DFT results

HSE06 gives a defect pair of substitutional Si on the B site and a N-site vacancy in c-BN (charge -1, spin 1/2, about C1 symmetry, nucleus: B with 3 N at 1.54 to 1.56 Å and 1 Si at 2.14 Å, with the most spin) (remark: in a test radical the isotropic part was over 25% off the all-electron value) an A(¹¹B) principal value (smallest in magnitude) of 157 MHz, a middle ¹¹B hyperfine tensor eigenvalue (ordered by magnitude) of 160 MHz, a largest-magnitude principal value of A(¹¹B) of 245 MHz and a core-polarization contribution to the ¹¹B isotropic hyperfine coupling constant of -34.4 MHz.